Computed values

| Crystal | Symmetry | Case | Functional | Remark | A_iso(¹⁷⁷Hf) [MHz] | ¹⁷⁷Hf dipolar HFC A_dip (A∥ = A_iso + 2A_dip) [MHz] |
|---|---|---|---|---|---|---|
| monoclinic HfO2 | P2_1/c, No. 14 | point defect Ti_Hf, charge -2, spin 1, about C1 symmetry, nucleus: Hf with 7 O at 2.06 to 2.25 Å, 4.02 Å from the atom with the most spin | PBEsol on HSE06 geometries | hardly checked against measurements for such a metal; the isotropic part lacks core polarization | 3.38 | 0.22 |